Simulation summary

formula; symmetry; theory; Voigt–Reuss–Hill shear modulus [GPa]; E_VRH [GPa]; second-order elastic constant C11 [GPa]; second-order elastic constant C12 [GPa]; second-order elastic constant C13 [GPa]; second-order elastic constant C33 [GPa]
MnCoNiAl; P4mm; SevenNet-l3i5 (machine-learned potential); 50.20; 137.6; 227.1; 206.6; 132.8; 213.4